Relaxed structures from a DFT study of atomic F adsorbed on Al/Rh-terminated RhAl(110) precovered with 9.9 F per nm²

They can include metastable forms and reference structures, such as a clean host or a free molecule. Learned potentials proposed many of the starting structures, and made any amorphous part.

A slab (Al32F11Rh32), relaxed in rev-vdW-DF2 with the first 32 atoms held:
75
Lattice="10.3569 0 0 -3.4523 9.7646 0 0 0 22.5" pbc="T T F"
Rh 0.863 1.221 6
Al 3.452 1.221 6
Rh 6.042 1.221 6
Al 8.631 1.221 6
Al 0 3.662 6
Rh 2.589 3.662 6
Al 5.178 3.662 6
Rh 7.768 3.662 6
Rh -0.863 6.103 6
Al 1.726 6.103 6
Rh 4.315 6.103 6
Al 6.905 6.103 6
Al -1.726 8.544 6
Rh 0.863 8.544 6
Al 3.452 8.544 6
Rh 6.042 8.544 6
Al 0 0 8.114
Rh 2.589 0 8.114
Al 5.178 0 8.114
Rh 7.768 0 8.114
Rh -0.863 2.441 8.114
Al 1.726 2.441 8.114
Rh 4.315 2.441 8.114
Al 6.905 2.441 8.114
Al -1.726 4.882 8.114
Rh 0.863 4.882 8.114
Al 3.452 4.882 8.114
Rh 6.042 4.882 8.114
Rh -2.589 7.324 8.114
Al 0 7.324 8.114
Rh 2.589 7.324 8.114
Al 5.179 7.324 8.114
Rh 0.876 1.209 10.149
Rh 6.021 1.207 10.195
Al 8.622 1.228 10.225
Al 5.212 3.635 10.204
Al 0.022 3.665 10.194
Rh 2.618 3.668 10.186
Rh 7.795 3.653 10.183
Rh -0.84 6.094 10.177
Al 1.73 6.105 10.214
Rh 4.339 6.078 10.22
Al 6.911 6.101 10.229
Al -1.744 8.54 10.244
Rh 0.837 8.544 10.229
Al 3.459 8.539 10.162
Rh 6.057 8.526 10.202
Al 3.461 1.203 10.262
Rh -0.68 2.32 12.144
Rh 2.664 7.33 12.108
Rh 4.394 9.685 12.109
Rh 4.35 2.479 12.202
Rh 6.092 4.809 12.156
Rh 0.928 4.852 12.164
Rh -2.398 7.165 12.191
Rh -0.895 9.715 12.214
Al 1.782 2.425 12.322
Al 8.653 4.721 12.444
Al 5.314 7.352 12.546
Al 5.208 0.103 12.571
Al 3.464 4.997 12.709
Al 0.097 7.349 12.765
Al 9.933 0.229 13.582
F 6.095 3.126 13.803
F 4.644 6.089 13.792
F 1.222 8.557 13.81
F 6.461 0.704 13.971
F 8.527 3.501 13.983
F 3.19 3.816 13.978
F 0.085 6.156 14.05
F 6.235 8.203 13.997
F 1.182 0.273 14.207
Al 7.354 2.198 14.633
F 8.85 1.064 14.791
F 7.068 2.409 16.243

A slab (Al32F11Rh32), relaxed in rev-vdW-DF2 with the first 32 atoms held:
75
Lattice="10.3569 0 0 -3.4523 9.7646 0 0 0 22.5" pbc="T T F"
Rh 0.863 1.221 6
Al 3.452 1.221 6
Rh 6.042 1.221 6
Al 8.631 1.221 6
Al 0 3.662 6
Rh 2.589 3.662 6
Al 5.178 3.662 6
Rh 7.768 3.662 6
Rh -0.863 6.103 6
Al 1.726 6.103 6
Rh 4.315 6.103 6
Al 6.905 6.103 6
Al -1.726 8.544 6
Rh 0.863 8.544 6
Al 3.452 8.544 6
Rh 6.042 8.544 6
Al 0 0 8.114
Rh 2.589 0 8.114
Al 5.178 0 8.114
Rh 7.768 0 8.114
Rh -0.863 2.441 8.114
Al 1.726 2.441 8.114
Rh 4.315 2.441 8.114
Al 6.905 2.441 8.114
Al -1.726 4.882 8.114
Rh 0.863 4.882 8.114
Al 3.452 4.882 8.114
Rh 6.042 4.882 8.114
Rh -2.589 7.324 8.114
Al 0 7.324 8.114
Rh 2.589 7.324 8.114
Al 5.179 7.324 8.114
Rh 0.883 1.2 10.153
Rh 6.026 1.216 10.182
Al 8.625 1.233 10.223
Al 5.216 3.642 10.208
Al 0.01 3.659 10.184
Rh 2.63 3.653 10.176
Rh 7.801 3.661 10.197
Rh -0.838 6.098 10.213
Al 1.73 6.1 10.22
Rh 4.324 6.086 10.236
Al 6.911 6.097 10.227
Rh 0.851 8.542 10.186
Al 3.455 8.521 10.181
Rh 6.05 8.531 10.189
Al -1.732 8.552 10.241
Al 3.464 1.203 10.255
Rh -0.681 2.317 12.146
Rh 0.981 4.765 12.136
Rh 2.581 7.339 12.148
Rh 4.392 9.69 12.104
Rh 4.348 2.492 12.203
Rh 6.106 4.817 12.164
Rh -2.463 7.24 12.161
Rh -0.766 9.651 12.235
Al 1.796 2.336 12.306
Al 5.221 0.083 12.453
Al 5.264 7.367 12.543
Al 8.638 4.731 12.582
Al 3.475 5.016 12.726
Al 0.012 7.201 12.784
Al 9.931 0.201 13.561
F 6.045 3.001 13.768
F -0.604 5.628 13.807
F 4.642 6.124 13.802
F 6.347 0.563 13.985
F 8.464 3.35 13.978
F 3.254 3.845 14.003
F 6.292 8.177 13.98
F 1.064 7.694 14.087
F 1.191 0.309 14.163
Al 7.279 2.058 14.62
F 8.784 0.943 14.779
F 6.986 2.29 16.225

A slab (Al32F11Rh32), relaxed in rev-vdW-DF2 with the first 32 atoms held:
75
Lattice="10.3569 0 0 -3.4523 9.7646 0 0 0 22.5" pbc="T T F"
Rh 0.863 1.221 6
Al 3.452 1.221 6
Rh 6.042 1.221 6
Al 8.631 1.221 6
Al 0 3.662 6
Rh 2.589 3.662 6
Al 5.178 3.662 6
Rh 7.768 3.662 6
Rh -0.863 6.103 6
Al 1.726 6.103 6
Rh 4.315 6.103 6
Al 6.905 6.103 6
Al -1.726 8.544 6
Rh 0.863 8.544 6
Al 3.452 8.544 6
Rh 6.042 8.544 6
Al 0 0 8.114
Rh 2.589 0 8.114
Al 5.178 0 8.114
Rh 7.768 0 8.114
Rh -0.863 2.441 8.114
Al 1.726 2.441 8.114
Rh 4.315 2.441 8.114
Al 6.905 2.441 8.114
Al -1.726 4.882 8.114
Rh 0.863 4.882 8.114
Al 3.452 4.882 8.114
Rh 6.042 4.882 8.114
Rh -2.589 7.324 8.114
Al 0 7.324 8.114
Rh 2.589 7.324 8.114
Al 5.179 7.324 8.114
Rh 0.87 1.212 10.147
Rh 6.018 1.204 10.193
Al 8.616 1.235 10.239
Al 5.221 3.634 10.214
Al 0.015 3.667 10.186
Rh 2.635 3.654 10.174
Rh 7.802 3.664 10.195
Rh -0.838 6.097 10.21
Al 1.737 6.098 10.199
Rh 4.344 6.073 10.223
Al 6.912 6.101 10.221
Rh 0.843 8.542 10.223
Al 3.454 8.529 10.167
Rh 6.042 8.537 10.192
Al -1.744 8.552 10.216
Al 3.462 1.199 10.256
Rh -0.681 2.35 12.149
Rh 1.007 4.796 12.139
Rh 2.659 7.289 12.118
Rh 4.362 9.678 12.112
Rh 4.355 2.451 12.206
Rh 6.135 4.815 12.163
Rh -2.478 7.254 12.151
Rh -0.889 9.7 12.206
Al 1.795 2.384 12.308
Al 5.166 0.022 12.605
Al -1.655 4.801 12.597
Al 0.058 7.276 12.588
Al 5.275 7.346 12.559
Al 3.502 4.974 12.758
Al 9.924 0.22 13.533
F 6.126 3.033 13.718
F -0.467 5.885 13.797
F 4.701 6.063 13.82
F 1.101 8.313 13.805
F 6.372 0.599 14.026
F 8.527 3.485 14.021
F 3.308 3.791 14.03
F 6.217 8.211 13.999
F 1.164 0.284 14.187
Al 7.337 2.124 14.613
F 8.818 1.019 14.769
F 7.021 2.37 16.213

A slab (Al32F11Rh32), relaxed in rev-vdW-DF2 with the first 32 atoms held:
75
Lattice="10.3569 0 0 -3.4523 9.7646 0 0 0 22.5" pbc="T T F"
Rh 0.863 1.221 6
Al 3.452 1.221 6
Rh 6.042 1.221 6
Al 8.631 1.221 6
Al 0 3.662 6
Rh 2.589 3.662 6
Al 5.178 3.662 6
Rh 7.768 3.662 6
Rh -0.863 6.103 6
Al 1.726 6.103 6
Rh 4.315 6.103 6
Al 6.905 6.103 6
Al -1.726 8.544 6
Rh 0.863 8.544 6
Al 3.452 8.544 6
Rh 6.042 8.544 6
Al 0 0 8.114
Rh 2.589 0 8.114
Al 5.178 0 8.114
Rh 7.768 0 8.114
Rh -0.863 2.441 8.114
Al 1.726 2.441 8.114
Rh 4.315 2.441 8.114
Al 6.905 2.441 8.114
Al -1.726 4.882 8.114
Rh 0.863 4.882 8.114
Al 3.452 4.882 8.114
Rh 6.042 4.882 8.114
Rh -2.589 7.324 8.114
Al 0 7.324 8.114
Rh 2.589 7.324 8.114
Al 5.179 7.324 8.114
Rh 0.855 1.207 10.207
Rh 6.03 1.225 10.161
Al 8.591 1.226 10.24
Rh 2.608 3.636 10.178
Al 5.191 3.643 10.209
Al 0.005 3.673 10.182
Rh 7.769 3.672 10.173
Rh -0.835 6.091 10.213
Al 1.743 6.093 10.212
Rh 4.335 6.094 10.2
Al 6.916 6.11 10.206
Al -1.722 8.53 10.169
Rh 0.861 8.53 10.19
Al 3.437 8.554 10.193
Rh 6.031 8.567 10.225
Al 3.49 1.213 10.264
Rh 9.413 2.525 12.142
Rh 1.002 4.766 12.147
Rh 6.109 4.854 12.113
Rh -2.45 7.271 12.128
Rh 2.668 7.275 12.124
Rh 4.285 2.529 12.209
Rh -0.8 9.667 12.152
Rh 4.285 9.705 12.173
Al 1.751 2.366 12.412
Al 10.284 0.073 12.488
Al 5.268 7.352 12.517
Al 0.088 7.298 12.636
Al -1.665 4.91 12.758
Al 3.543 5.007 12.807
F 6.223 0.162 13.747
F 0.938 1.138 13.691
F 6.411 8.46 13.701
Al 4.492 0.04 13.822
F 5.94 2.709 13.821
F -0.388 5.867 13.815
Al 7.657 2.535 13.938
F 4.798 6.205 13.865
F 1.064 7.976 14.103
F 3.198 4.038 14.184
F 7.984 4.29 14.372
F 3.879 0.723 15.206
F 8.236 1.609 15.191

A slab (Al32F10Rh32), relaxed in rev-vdW-DF2 with the first 32 atoms held:
74
Lattice="10.3569 0 0 -3.4523 9.7646 0 0 0 22.5" pbc="T T F"
Rh 0.863 1.221 6
Al 3.452 1.221 6
Rh 6.042 1.221 6
Al 8.631 1.221 6
Al 0 3.662 6
Rh 2.589 3.662 6
Al 5.178 3.662 6
Rh 7.768 3.662 6
Rh -0.863 6.103 6
Al 1.726 6.103 6
Rh 4.315 6.103 6
Al 6.905 6.103 6
Al -1.726 8.544 6
Rh 0.863 8.544 6
Al 3.452 8.544 6
Rh 6.042 8.544 6
Al 0 0 8.114
Rh 2.589 0 8.114
Al 5.178 0 8.114
Rh 7.768 0 8.114
Rh -0.863 2.441 8.114
Al 1.726 2.441 8.114
Rh 4.315 2.441 8.114
Al 6.905 2.441 8.114
Al -1.726 4.882 8.114
Rh 0.863 4.882 8.114
Al 3.452 4.882 8.114
Rh 6.042 4.882 8.114
Rh -2.589 7.324 8.114
Al 0 7.324 8.114
Rh 2.589 7.324 8.114
Al 5.179 7.324 8.114
Rh 0.878 1.209 10.166
Al 3.456 1.223 10.23
Rh 6.042 1.207 10.162
Al 8.611 1.232 10.234
Al 5.214 3.635 10.2
Al 0.013 3.653 10.221
Rh 2.61 3.676 10.216
Rh 7.795 3.652 10.186
Rh -0.851 6.099 10.162
Al 1.72 6.109 10.184
Rh 4.327 6.09 10.209
Al 6.898 6.093 10.219
Al -1.732 8.534 10.232
Rh 0.837 8.544 10.21
Al 3.481 8.565 10.223
Rh 6.055 8.543 10.258
Rh 6.095 4.8 12.137
Rh 2.611 7.296 12.109
Rh 7.793 0.038 12.199
Rh -0.687 2.318 12.163
Rh 4.436 2.379 12.153
Rh 0.876 4.928 12.15
Rh -2.422 7.169 12.17
Rh -0.892 9.758 12.182
Al 1.808 2.497 12.432
Al 8.656 4.734 12.444
Al 1.748 9.762 12.411
Al 5.143 7.25 12.52
Al 3.442 4.864 12.598
Al 0.044 7.406 12.829
Al 6.877 9.6 12.751
F 2.803 3.523 13.788
F 4.427 5.894 13.811
F 6.164 8.053 13.81
F 1.177 8.686 13.836
F 0.971 0.285 14.104
F 0.126 6.246 14.12
F 8.483 3.936 14.168
F 7.73 1.281 14.343
F 5.867 3.309 14.27
Al 7.339 2.816 14.966
F 7.482 2.977 16.597
